{"formula": "rhombohedral Pd3CuSn2Sb6", "sg": "R-3, No. 148", "xc": "MACE-MPA-0 (machine-learned potential)", "formation energy from the elements [eV atom⁻¹]": -0.23}
{"formula": "monoclinic GdNbSe4", "sg": "C2/c, No. 15", "xc": "MS-B86bl", "remark": "doubtful: it includes the strain energy of another functional's geometry", "formation energy from the elements [eV atom⁻¹]": -1.04}
{"formula": "AlSbSe4", "sg": "P2/m", "xc": "r²SCAN+D3(BJ)", "formation energy from the elements [eV atom⁻¹]": -0.47}
{"formula": "hexagonal Sc2CuGe3", "sg": "P-6m2, No. 187", "xc": "PET-OMAD-S (machine-learned potential)", "formation energy from the elements [eV atom⁻¹]": -0.51}
{"formula": "rhombohedral FrRb2Ag3Sb2", "sg": "R-3m, No. 166", "xc": "HSE", "formation energy from the elements [eV atom⁻¹]": -0.40}
{"formula": "cubic MgAg4Sn", "sg": "F-43m, No. 216", "xc": "r²SCAN", "formation energy from the elements [eV atom⁻¹]": 0.00}
{"formula": "tetragonal Zr5TaGe4", "sg": "P4/m, No. 83", "xc": "rVV10", "remark": "doubtful: it includes the strain energy of another functional's geometry", "formation energy from the elements [eV atom⁻¹]": -0.66}
{"formula": "trigonal AlSnSb", "sg": "P-3m1, No. 164", "xc": "r²SCAN+rVV10", "remark": "doubtful: it includes the strain energy of another functional's geometry", "formation energy from the elements [eV atom⁻¹]": -0.03}
{"formula": "orthorhombic Cs4TlAs3", "sg": "Pmm2, No. 25", "xc": "PET-MAD-S 1.6 (machine-learned potential)", "formation energy from the elements [eV atom⁻¹]": -0.50}
{"formula": "Co5Ge2Si3", "sg": "P2/m", "xc": "GGA-PBEsol", "formation energy from the elements [eV atom⁻¹]": -0.36}
{"formula": "tetragonal HfTiAg", "sg": "P4/mmm, No. 123", "xc": "r²SCAN", "formation energy from the elements [eV atom⁻¹]": -0.06}
{"formula": "Mg4NiRhCo2Sb4", "sg": "I222", "xc": "HSE", "remark": "doubtful: it includes the strain energy of another functional's geometry", "formation energy from the elements [eV atom⁻¹]": -0.45}